O vacancy near the interface of SiO2 on the (0001) and (000-1) faces of 4H-SiC, 3.1 Å into the amorphous SiO2 from interface 1, the Si face (0001) of 4H-SiC against SiO2 | TASK (remark: one site in one model; one charge is only metastable; the same calculation in HSE06 missed its lab check) | +1/0 CTL referenced to the 4H-SiC VBM: -0.58 eV